Computed values

## K4GdNp3O12 (#12)
r²SCAN+U results
nearest-neighbour bond length d(Np–O): 1.98 angstrom
nearest-neighbour bond length d(Gd–O): 2.28 angstrom
nearest-neighbour bond length d(K–O): 2.99 angstrom

## Mg11Mn2O13 (#71)
r²SCAN+U results
nearest-neighbour bond length d(Mg–O): 2.08 angstrom
nearest-neighbour bond length d(Mn–O): 2.12 angstrom

## Ca2Ni4InSi3 (#115)
DFT-r2SCAN results
nearest-neighbour bond length d(Ni–Si): 2.28 angstrom
nearest-neighbour bond length d(Ni–In): 2.50 angstrom
nearest-neighbour bond length d(Ca–Ni): 3.08 angstrom

## double perovskite Sr2DyNbO6
DFT-r2SCAN results
nearest-neighbour bond length d(Nb–O): 2.00 angstrom
nearest-neighbour bond length d(Dy–O): 2.24 angstrom
nearest-neighbour bond length d(Sr–O): 2.51 angstrom

## Ca2PdIn3 (#25)
DFT-r2SCAN results
nearest-neighbour bond length d(Pd–In): 2.72 angstrom
nearest-neighbour In–In distance: 2.86 angstrom
nearest-neighbour bond length d(Ca–In): 3.19 angstrom
nearest-neighbour bond length d(Ca–Pd): 3.20 angstrom

## LaCoPN (#129)
DFT-r2SCAN results
nearest-neighbour bond length d(P–N): 1.73 angstrom
nearest-neighbour bond length d(Co–P): 2.21 angstrom
nearest-neighbour bond length d(La–N): 2.52 angstrom

## Ce2OCl3 (C2/m)
r²SCAN+U results
nearest-neighbour bond length d(Ce–O): 2.37 angstrom
nearest-neighbour bond length d(Ce–Cl): 2.83 angstrom

## YScCSe (#164)
DFT-r2SCAN results
nearest-neighbour bond length d(Sc–C): 2.41 angstrom
nearest-neighbour bond length d(Y–C): 2.50 angstrom
nearest-neighbour bond length d(Sc–Se): 2.78 angstrom

## Be(BH4)2 (#15)
r²SCAN+rVV10 results
nearest-neighbour bond length d(B–H): 1.19 angstrom
nearest-neighbour bond length d(Be–H): 1.58 angstrom

## Cs2NaIrF6 (#225)
DFT-r2SCAN results
nearest-neighbour bond length d(Ir–F): 2.03 angstrom
nearest-neighbour bond length d(Na–F): 2.35 angstrom
nearest-neighbour bond length d(Cs–F): 3.10 angstrom

## Zr2FeRu (#123)
DFT-r2SCAN results
nearest-neighbour bond length d(Zr–Fe): 2.80 angstrom
nearest-neighbour bond length d(Zr–Ru): 2.80 angstrom

## Br2Cl (#63)
r²SCAN+rVV10 results
nearest-neighbour bond length d(Br–Cl): 2.43 angstrom
nearest-neighbour Br–Br distance: 2.50 angstrom

## Sm2Ru3Si5 (#128)
DFT-r2SCAN results
nearest-neighbour bond length d(Ru–Si): 2.41 angstrom
nearest-neighbour bond length d(Sm–Si): 2.86 angstrom

## In3SnSe4 (#139)
r²SCAN+rVV10 results
nearest-neighbour bond length d(In–Se): 2.92 angstrom
nearest-neighbour bond length d(Sn–Se): 2.93 angstrom

## Ba8AsP3Cl4 (R-3m)
r²SCAN+rVV10 results
nearest-neighbour bond length d(Ba–P): 3.17 angstrom
nearest-neighbour bond length d(Ba–As): 3.21 angstrom
nearest-neighbour bond length d(Ba–Cl): 3.35 angstrom

## Sc8In (#139)
DFT-r2SCAN results
nearest-neighbour bond length d(Sc–In): 3.18 angstrom
nearest-neighbour Sc–Sc distance: 3.21 angstrom

## Tl3Fe2S4 (#62)
DFT-r2SCAN results
nearest-neighbour bond length d(Fe–S): 2.26 angstrom
nearest-neighbour bond length d(Tl–S): 3.05 angstrom

## MnPt9Al2 (P4/mmm)
DFT-r2SCAN results
nearest-neighbour bond length d(Pt–Al): 2.73 angstrom
nearest-neighbour Pt–Pt distance: 2.74 angstrom
nearest-neighbour bond length d(Mn–Pt): 2.76 angstrom

## Fr2PdBr5 (P4/mmm)
r²SCAN+rVV10 results
nearest-neighbour bond length d(Pd–Br): 2.49 angstrom
nearest-neighbour bond length d(Fr–Br): 3.76 angstrom

## HfCu4In (#216)
DFT-r2SCAN results
nearest-neighbour Cu–Cu distance: 2.47 angstrom
nearest-neighbour bond length d(Cu–In): 2.91 angstrom
nearest-neighbour bond length d(Hf–Cu): 2.91 angstrom

## Ni7AlSb2P2 (#139)
DFT-r2SCAN results
nearest-neighbour bond length d(Ni–P): 2.18 angstrom
nearest-neighbour bond length d(Ni–Al): 2.52 angstrom
nearest-neighbour Ni–Ni distance: 2.52 angstrom
nearest-neighbour bond length d(Ni–Sb): 2.57 angstrom

## Ta2Ni4Zn3 (P-3m1)
DFT-r2SCAN results
nearest-neighbour Ni–Ni distance: 2.44 angstrom
nearest-neighbour bond length d(Ni–Zn): 2.49 angstrom
nearest-neighbour bond length d(Ta–Ni): 2.51 angstrom

## Hf3Co2Ga3 (Cmcm)
DFT-r2SCAN results
nearest-neighbour bond length d(Co–Ga): 2.35 angstrom
nearest-neighbour bond length d(Hf–Co): 2.63 angstrom

## Nb5PdPt4 (#123)
DFT-r2SCAN results
nearest-neighbour Nb–Nb distance: 2.80 angstrom
nearest-neighbour Pd–Pd distance: 2.80 angstrom
nearest-neighbour Pt–Pt distance: 2.80 angstrom

## La5Ga4SnSb10 (P1)
r²SCAN+rVV10 results
nearest-neighbour Ga–Ga distance: 2.54 angstrom
nearest-neighbour bond length d(Ga–Sb): 2.65 angstrom
nearest-neighbour bond length d(Ga–Sn): 2.72 angstrom
nearest-neighbour Sb–Sb distance: 3.10 angstrom
nearest-neighbour bond length d(La–Sb): 3.29 angstrom

## NbP4S10Cl5 (#2)
r²SCAN+rVV10 results
nearest-neighbour bond length d(P–S): 1.91 angstrom
nearest-neighbour bond length d(Nb–Cl): 2.26 angstrom

## MnSn2SbSe5 (#36)
r²SCAN+rVV10 results
nearest-neighbour bond length d(Mn–Se): 2.46 angstrom
nearest-neighbour bond length d(Sb–Se): 2.64 angstrom
nearest-neighbour bond length d(Sn–Se): 2.77 angstrom

## Ca2Ir3ZnGa4 (P-4m2)
DFT-r2SCAN results
nearest-neighbour bond length d(Ir–Ga): 2.48 angstrom
nearest-neighbour bond length d(Zn–Ga): 2.52 angstrom
nearest-neighbour bond length d(Ca–Ir): 3.13 angstrom

## La2NiC4 (#72)
DFT-r2SCAN results
nearest-neighbour C–C distance: 1.33 angstrom
nearest-neighbour bond length d(Ni–C): 2.02 angstrom
nearest-neighbour bond length d(La–C): 2.57 angstrom

## Mn2PaO6 (#139)
r²SCAN+U results
nearest-neighbour bond length d(Mn–O): 1.85 angstrom
nearest-neighbour bond length d(Pa–O): 2.32 angstrom

## CsPbYCl6 (#149)
r²SCAN+rVV10 results
nearest-neighbour bond length d(Y–Cl): 2.65 angstrom
nearest-neighbour bond length d(Pb–Cl): 2.88 angstrom
nearest-neighbour bond length d(Cs–Cl): 3.43 angstrom

## Y3Rh3InSn2 (#38)
DFT-r2SCAN results
nearest-neighbour bond length d(Rh–Sn): 2.72 angstrom
nearest-neighbour bond length d(Rh–In): 2.78 angstrom
nearest-neighbour bond length d(Y–Rh): 2.94 angstrom